First-principles data

Mn5Co6Ga [Cmmm] | r²SCAN | formation energy per atom -0.1 eV per atom